Q: What does DFT (PBEsol) give for CoNiAgIr [Pmm2]?
A: The volume is 13 Å³/atom.

Task: estimate the DFT-LDA result for Cs3H2F [Fmmm].
Answer: volume 27 Å³/atom